Calculated properties

N₅Ta₂V₃ [P6̄m2] by DFT-PBEsol -> calculated density 10.40 g/cm3, average nearest-neighbor distance ⟨d_NN⟩ 2.099 Å, lattice parameter a 2.815 Å, c 13.61 Å, average nearest-neighbor distance at the 6-coordinate Ta site 2.184 Å
NbS₆TiV [Cm] by rev-vdW-DF2 -> calculated density 3.860 g/cm3, average nearest-neighbor distance ⟨d_NN⟩ 2.410 Å, lattice parameter a 17.01 Å, b-axis lattice constant 3.277 Å, c 6.225 Å, lattice parameter β (conventional cell) 107.8 °
Y4AgAl3 [Pmm2] by DFT-r2SCAN -> calculated density 4.566 g/cm3, average nearest-neighbor distance ⟨d_NN⟩ 2.927 Å, lattice parameter a 3.824 Å, b-axis lattice constant 4.488 Å, c 11.54 Å, average nearest-neighbor distance at the 9-coordinate Ag site 3.045 Å
PtRuNi2Al4 [Amm2] by DFT-r2SCAN -> calculated density 8.456 g/cm3, average nearest-neighbor distance ⟨d_NN⟩ 2.530 Å, lattice parameter a 3.023 Å, b-axis lattice constant 5.763 Å, c 11.76 Å, average nearest-neighbor distance at the 8-coordinate Ru site 2.544 Å
PoSZr [Pnma] by r2SCAN+D3(BJ) -> calculated density 6.488 g/cm3, average nearest-neighbor distance ⟨d_NN⟩ 2.698 Å, lattice parameter a 6.627 Å, b-axis lattice constant 3.859 Å, c 13.30 Å, average nearest-neighbor distance at the 3-coordinate Po site 3.016 Å
RuCu4Ni [Amm2] by DFT-PBEsol -> calculated density 9.851 g/cm3, average nearest-neighbor distance ⟨d_NN⟩ 2.491 Å, lattice parameter a 4.211 Å, b-axis lattice constant 2.503 Å, c 13.24 Å, average nearest-neighbor distance at the 12-coordinate Cu site 2.545 Å
Mg₄Se₅Sn₄Te₃ [Cmm2] by r2SCAN+rVV10 -> calculated density 4.533 g/cm3, average nearest-neighbor distance ⟨d_NN⟩ 2.700 Å, lattice parameter a 8.928 Å, b-axis lattice constant 9.114 Å, c 12.15 Å, average nearest-neighbor distance at the 8-coordinate Mg site 2.918 Å
Ga₂La₃Rh₂Zn [Cm] by DFT-PBEsol -> calculated density 7.733 g/cm3, average nearest-neighbor distance ⟨d_NN⟩ 2.806 Å, lattice parameter a 14.11 Å, b-axis lattice constant 8.128 Å, c 7.123 Å, lattice parameter β (conventional cell) 119.5 °
rutile NbO₂ by DFT-r2SCAN -> calculated density 5.874 g/cm3, average nearest-neighbor distance ⟨d_NN⟩ 2.005 Å, lattice parameter a 4.942 Å, c 2.891 Å, min. NN distance for Nb 2.005 Å; vs expt.: density 5.9 g/cm³ (rutile type), a = 4.84 Å (rutile)
Bi₂Se₉Si₃ [P6₃/m] by HSE06+D3 -> calculated density 4.674 g/cm3, average nearest-neighbor distance ⟨d_NN⟩ 2.326 Å, lattice parameter a 8.898 Å, c 12.57 Å, d_avg (Se site to first-shell neighbours) 2.268 Å
Cr₂Pd₃Pt₃ [Fmmm], ↑↓↑↓ spin stacking of (100) planes by DFT-PBEsol -> calculated density 14.66 g/cm3, average nearest-neighbor distance ⟨d_NN⟩ 2.715 Å
In₆IrSeTe [P6̄2c] by DFT-r2SCAN -> calculated density 7.959 g/cm3, average nearest-neighbor distance ⟨d_NN⟩ 2.880 Å, lattice parameter a 7.676 Å, c 8.895 Å, d_avg (In site to first-shell neighbours) 3.294 Å
Cs2K2HfS4 [C222] by DFT-HSE06 -> calculated density 2.598 g/cm3, average nearest-neighbor distance ⟨d_NN⟩ 2.802 Å, lattice parameter a 7.407 Å, b-axis lattice constant 14.71 Å, c 7.638 Å, average nearest-neighbor distance at the 4-coordinate K site 3.115 Å
AlBiH₆ [Fm3̄m] by DFT-r2SCAN -> calculated density 3.553 g/cm3, average nearest-neighbor distance ⟨d_NN⟩ 1.786 Å, lattice parameter a 7.677 Å, d_avg (H site to first-shell neighbours) 1.741 Å
In4AlPAs4 [Imm2] by DFT-r2SCAN -> calculated density 5.088 g/cm3, average nearest-neighbor distance ⟨d_NN⟩ 2.545 Å, lattice parameter a 4.216 Å, b-axis lattice constant 21.20 Å, c 5.968 Å, average nearest-neighbor distance at the 4-coordinate As site 2.609 Å
Bi₃Cu₂Ge₂P [C2] by DFT-r2SCAN -> calculated density 7.398 g/cm3, average nearest-neighbor distance ⟨d_NN⟩ 2.419 Å, lattice parameter a 12.26 Å, b-axis lattice constant 6.352 Å, c 5.675 Å, lattice parameter β (conventional cell) 109.1 °
TiTaSi [I4/mmm] by DFT-r2SCAN -> calculated density 8.584 g/cm3, average nearest-neighbor distance ⟨d_NN⟩ 2.611 Å, lattice parameter a 3.763 Å, c 14.04 Å, average nearest-neighbor distance at the 5-coordinate Ti site 2.682 Å
B3 MgSe, +1.5% (001) biaxial strain by DFT-HSE06 -> calculated density 3.239 g/cm3, average nearest-neighbor distance ⟨d_NN⟩ 2.582 Å, shortest center-to-vertex distance in the Se coordination polyhedron 2.582 Å, first-shell Se bond distance (max.) 2.582 Å, ε_⊥ (normal to the (001) plane) -2.136 %; vs expt.: unstrained MgSe (phase not stated): density 4.21 g/cm³
Pb₄S₄SeZn [R3m] by DFT-HSE06 -> calculated density 7.219 g/cm3, average nearest-neighbor distance ⟨d_NN⟩ 2.788 Å, lattice parameter a 4.110 Å, c 51.95 Å, average nearest-neighbor distance at the 6-coordinate Zn site 2.756 Å
Ni2AgCuSn4 [P-3m1] by DFT-r2SCAN -> calculated density 8.466 g/cm3, average nearest-neighbor distance ⟨d_NN⟩ 2.588 Å, lattice parameter a 4.059 Å, c 10.50 Å, average nearest-neighbor distance at the 8-coordinate Ag site 2.825 Å
Al₃As₇GaInY₂ [Cm] by DFT-r2SCAN -> calculated density 4.343 g/cm3, average nearest-neighbor distance ⟨d_NN⟩ 2.517 Å, lattice parameter a 18.75 Å, b-axis lattice constant 4.166 Å, c 10.21 Å, lattice parameter β (conventional cell) 111.8 °
AgBC4N4 [P-43m], +0.8% biaxial strain in the (001) plane by DFT-HSE06 -> calculated density 1.909 g/cm3, average nearest-neighbor distance ⟨d_NN⟩ 1.307 Å, shortest center-to-vertex distance in the N coordination polyhedron 1.151 Å, first-shell N bond distance (max.) 1.151 Å, ε_⊥ (normal to the (001) plane) -1.415 %; vs expt.: unstrained AgBC4N4 (cubic, P-43m): density 1.964 g/cm³ (X-ray density)
SSe₉Ti₃Zr₂ [P3m1] by r2SCAN+D3(BJ) -> calculated density 5.145 g/cm3, average nearest-neighbor distance ⟨d_NN⟩ 2.590 Å, lattice parameter a 3.634 Å, c 30.16 Å, average nearest-neighbor distance at the 6-coordinate Ti site 2.553 Å
Au₂U [Cmcm] by DFT-PBEsol -> calculated density 16.77 g/cm3, average nearest-neighbor distance ⟨d_NN⟩ 2.875 Å, lattice parameter a 4.493 Å, b-axis lattice constant 9.795 Å, c 5.688 Å, d_avg (Au site to first-shell neighbours) 2.981 Å